[rev-vdW-DF2//r2SCAN+rVV10] 4H-SiC(112̄0), clean before adsorbing 7.5 Br nm⁻², removal of one surface atom as SiBr(g), 1.07 nm^2 surface supercell (remark: not checked against measurements; an upper bound): removal energy (at the easiest site found, with any ligands taken from the surface) = 3.06 eV
[r2SCAN ΔSCF on r2SCAN+rVV10 geometries] clean GaAs(110), F atom (bonded to Ga of the surface) of the adsorbed product of the step WF6 → WF5* + F*, 0.74 nm⁻² coverage (remark: not checked against measurements; the product may have lower forms): initial-state part of the F 1s shift (relative to F bonded to W in gaseous WF6) = -3.39 eV
[DFT-r2SCAN] Co diffusion along the Σ13 (31-40)[0001] symmetric tilt grain boundary in hcp Ru (remark: this method missed its lab check): migration barrier of the pair of substitutional Co and a vacancy on Ru sites (along [0001]) = 1.54 eV, migration barrier of the pair of substitutional Co and a vacancy on Ru sites (along [5-720]) = 1.92 eV, migration barrier of the Co interstitial or interstitialcy (along [0001]) = 1.68 eV, migration barrier of the Co interstitial or interstitialcy (along [5-720]) = 1.89 eV
[PBEsol on rescaled r2SCAN geometries] hexagonal TaN (tantalum nitride) (P6̄m2), free-standing 0.72 nm thick (0001) film, 5 atomic planes, Ta termination on each side, ordered F adsorption on the top surface at 6.7 atoms nm⁻² (remark: this method missed its lab check on elements' work functions): work function (mean of the top and bottom faces) = 4.82 eV
[DFT-HSE06] wurtzite aluminum nitride (P6₃mc), substitutional nickel impurity at the aluminum site (Ni_Al), charge -2, spin 1/2, about Cs symmetry, nucleus: Al with 4 N at 1.82 to 1.91 Å, 3.17 Å from the atom with the most spin (remark: the isotropic part lacks core polarization): principal ²⁷Al hyperfine value (smallest in size) = 1.29 MHz, principal ²⁷Al hyperfine value (middle in size) = 1.75 MHz, principal ²⁷Al hyperfine value (largest in size) = 3.31 MHz
[harmonic transition-state theory on rev-vdW-DF2] bond-breaking step (CH₃)₃CNH₂* → CH₃C(CH₂)(CH₃)NH₂* + H* on chlorine-precovered rhodium (111), 6.0 Cl nm⁻², cell cross-section 1.01 nm^2 (remark: this method missed its lab check on clean surfaces' barriers; the barrier may be too high, as the path starts above the reactants' lowest state; any barrier to entering the layer is left out; may be too fast, as any rise to the separated fragments isn't counted): log10 of the reaction probability per collision from the gas (300 °C, if the layer doesn't block it) = -1.2
[RPBE on r2SCAN geometries] tetragonal TiTaN₂ (I4₁/amd), substitutional tin impurity at the titanium site (Sn_Ti), chemically ordered alloy (remark: not checked against measurements): solution energy (against bulk Sn and bulk Ti) = 6.46 eV
[rev-vdW-DF2//r2SCAN+rVV10] clean InAs(111)B-2×2, neutral Sb atom on As's site, 1.92 nm² cell (remark: r2SCAN+rVV10 missed its lab check): segregation energy from the fifth atomic layer to an adatom's place (negative if favourable) = -0.40 eV, segregation energy from the fifth atomic layer to the top atomic layer (a site that bears an adatom) (negative if favourable) = -0.08 eV, segregation energy from the fifth atomic layer to the top atomic layer (a threefold site) (negative if favourable) = -0.22 eV, segregation energy from the fifth atomic layer to the third atomic layer (negative if favourable) = -0.02 eV
[r2SCAN+rVV10] Pbcn-phase Hf₀.₅Zr₀.₅O₂ with Mg and Ta substituting 3.12% and 6.25% of the cations, respectively, no applied stress, one SQS realization with cell contents Zr₁₅Hf₁₄Ta₂MgO₆₄ (remark: not checked against measurements): energy relative to the polar Pca21 phase = 70.4 meV per formula unit
[B3LYP-D4/C-PCM] TS3 (SiF₃-N(CH₃)₂ + HF, Si–N cleavage path, SiCN cluster model, aq.), 3 further explicit waters, etchant at 1 mol/L, associative path; at this point: Si-O forms: Si-N distance (bond to the leaving group) = 1.938 Å, magnitude of the imaginary frequency = 91 cm-1, Si-O distance (forming bond) = 2.923 Å, angle between the forming bond and the bond to the leaving group = 71 degrees
[DFT-PBEsol] Ga/F co-substituted polar orthorhombic Hf₀.₅Zr₀.₅O₂, Ga at 3.12% of the cation sublattice and F at 1.56% of the anion sublattice, no applied stress, one SQS realization with cell contents Zr₁₆Hf₁₅GaO₆₃F (remark: not checked against measurements): Hill bulk modulus = 206 GPa, Hill shear modulus = 103 GPa
[HSE06-D3(BJ)//r2SCAN+rVV10] F-terminated m-HfO₂(1̄11) (18.3 F nm⁻²), ligand transfer F* + SiF2Cl2 → Cl* + SiF3Cl, which hands Cl to a top Hf atom (originally bonded to 5 F and 3 O), 1.31 nm^2 surface supercell (remark: r2SCAN+rVV10 missed its lab check on barriers; other bonds change too; the barrier may be largely the molecule's release from another site; the product has a lower form; the starting site has a lower form; the surface is metastable, as it has a lower form): overall barrier (largest rise from any state to a later one, desorption included) = 1.20 eV
[r2SCAN+rVV10] β-phase Si₃N₄ (0001) surface with areal densities of 6.0 NH₂/nm² and 6.0 NH/nm², band of the antisymmetric N-H stretch of NH2 bonded to Si (one mode per cell) at the reacting site after the step N-H* + Hf(NEtMe)4 → N-Hf(NEtMe)3* + HNEtMe, supercell cross-section 1.5 nm² (remark: not checked against measurements; the product may have lower forms): infrared intensity (per cell, field normal to the surface) = 0.2 km/mol
[PBEsol on HSE06 geometries] HfO2 on Ge(001), Ge dangling bond (backed by three Ge) (charge -1; 0.2 Å into the Ge from the interface; nearest its centre are Ge at 0.0 Å, Ge at 2.5 Å and Ge at 2.5 Å) in a stack (remark: atoms' shifts narrowly missed their lab check; one small model of the interface): initial-state Ge 2p binding-energy shift caused by the defect (one atom 0.0 Å from the defect's centre) = -0.72 eV, initial-state Ge 2p binding-energy shift caused by the defect (mean over 2 atoms 2.5 Å from the defect's centre) = -0.35 eV, initial-state Ge 2p binding-energy shift caused by the defect (one atom 2.6 Å from the defect's centre) = -0.40 eV, initial-state O 1s binding-energy shift caused by the defect (one atom 3.7 Å from the defect's centre, the lower in value of 2 sorts there) = -0.26 eV, initial-state O 1s binding-energy shift caused by the defect (one atom 3.7 Å from the defect's centre, the higher in value of 2 sorts there) = -0.19 eV, initial-state Ge 2p binding-energy shift caused by the defect (one atom 3.7 Å from the defect's centre) = -0.24 eV
[RPBE//r2SCAN+rVV10] hydrogen-passivated Ge(100)-2×1 surface with one hydrogen atom on each dimer atom, etch step (*Ge)2GeI2 → the surface without it + GeI2(g) (GeI2 leaving; once the site has reacted with 1 HI), supercell cross-section 1.28 nm² (remark: r2SCAN+rVV10 missed its lab check on barriers; the saddle may be that of another motion): activation barrier = 0.53 eV, reverse barrier (from the adsorbed products) = -0.16 eV, overall barrier (largest rise from any state to a later one, desorption included) = 0.69 eV
[r2SCAN with semicore states] a-InGaZnO (In:Ga:Zn = 1:3:2), O atom (bonded to 1 In and 2 Ga at 1.82 to 2.15 Å), quenched structure 8, no defects (remark: such values missed their lab check; a learned potential made the glass): quadrupole coupling C_Q of ¹⁷O = 5.13 MHz
[HSE06 on r2SCAN+rVV10 geometries] wurtzite Al0.67Sc0.33N with Zn on 2.08% of the cation sites and O on 2.08% of the anion sites, stress-free, one quasi-random Al31Sc16ZnN47O cell, lowest unconstrained path found for polarization reversal in 48 formula units (remark: not checked against measurements): switching barrier = 57.3 meV per formula unit
[RPBE] Ni/Mg(0001) (single adatom, B step, triangular microfacet) (remark: the same calculation in r2SCAN+rVV10 missed its lab check on metal adatoms; the adatom is metastable, as it's lower once it enters or rearranges the surface): adsorption energy at the step's foot, from the free atom (negative if bound) = -3.529 eV
[HSE06 on r2SCAN geometries] a-InGaZnO (In:Ga:Zn = 1:1:2), In atom (neighbours O at 2.07, 2.11, 2.14, 2.15 and 2.35 Å; nearest metal Zn at 3.04 Å; 4.22 Å from the defect) at an O vacancy holding one H (charge 0; as H on metal; the missing O was bonded to 1 In, 1 Ga and 1 Zn; nearest metals In at 2.0 Å, Zn at 2.2 Å, Ga at 2.4 Å, Zn at 3.1 Å and Zn at 3.2 Å) (remark: not checked against measurements; a learned potential made the glass; it may ionize in a larger cell; this method's Ga and In couplings were 30 to 70% too small in two measured radicals; the isotropic part lacks core polarization; this form is never the stable one in HSE06): isotropic ¹¹⁵In hyperfine coupling = 124 MHz, principal ¹¹⁵In hyperfine value (smallest in size) = 119 MHz, principal ¹¹⁵In hyperfine value (middle in size) = 120 MHz, principal ¹¹⁵In hyperfine value (largest in size) = 134 MHz
[DFT-r2SCAN] a-InGaZnO (In:Ga:Zn = 1:1:4), O atom (bonded to 4 Zn; 3.33 Å from the defect) at an O vacancy (charge 0; the missing O was bonded to 4 Zn; nearest metals Zn at 1.6 Å, Zn at 1.7 Å, Zn at 1.8 Å, Zn at 1.8 Å and Ga at 3.5 Å) (remark: such values missed their lab check; a learned potential made the glass): quadrupole coupling C_Q of ¹⁷O = 1.78 MHz, field-gradient asymmetry η = 0.65
[harmonic transition-state theory on r2SCAN+rVV10//rev-vdW-DF2] H transfer to the surface (SiH₃Cl* → SiH₂Cl* + H*) on the Si-terminated (112) slab of tetragonal MoSi₂ with a preadsorbed F layer of 16.9 atoms nm⁻², cell cross-section 1.24 nm^2 (remark: the same calculation in rev-vdW-DF2 missed its lab check on clean surfaces' barriers; the layer has a lower arrangement that the search missed; the surface itself rearranges; the layer rearranges into a higher form than its reference, and a lower one may exist; may include a further rebuilding of the surface): log10 of the reaction probability per collision from the gas (300 °C, if the layer doesn't block it) = -15.3
[r2SCAN with half a core hole] a-InGaZnO (In:Ga:Zn = 2:1:3), O atom (of a hydroxyl; neighbours In at 2.12 Å (which has 5 O), Zn at 2.24 Å (5 O), In at 2.28 Å (6 O); H at 1.009 Å; 1.01 Å from the defect) at interstitial H (charge +1; as a hydroxyl; nearest metals Zn at 2.5 Å, In at 2.7 Å, In at 2.7 Å, In at 2.7 Å and Zn at 2.9 Å) (remark: such values missed their lab check; a learned potential made the glass; includes a lasting rearrangement of the glass): shift of the onset of the O K-edge absorption (relative to the same atom without the defect) = 1.83 eV, shift of the centroid of the O K-edge absorption (relative to the same atom without the defect) = 1.69 eV
[r2SCAN+rVV10//rev-vdW-DF2] reaction Ir(cyclo[CCH2CH2CHCHCH2CH2CH])(MeCp)* → Ir(MeCp)* + cyclo[CCH2CH2CHCHCH2CH2CH]* on Ir(111) precovered with 3.7 N per nm², cell cross-section 1.61 nm^2 (remark: the same calculation in rev-vdW-DF2 missed its lab check on clean surfaces' barriers; DFT didn't follow the whole path): reverse activation barrier from the separately adsorbed products = 2.32 eV
[r2SCAN+rVV10] a bilayer of GaSe-type GaInS2 (S-In-Ga-S from the bottom) on SnSe2 in AbC BccB stacking, sites lettered from the bottom, anions in capitals, strained to a common lattice (remark: not checked against measurements): energy relative to AbC AbbA stacking = 0.36 meV per unit cell, interlayer spacing between the facing atomic planes = 3.145 Å, electrostatic potential step (vacuum above minus below) = 324.0 mV, interlayer shear mode of rigid layers = 14.2 cm-1, interlayer breathing mode of rigid layers = 27.3 cm-1, electron transfer from the lower layer to the upper = 0.21 ×10¹² cm⁻²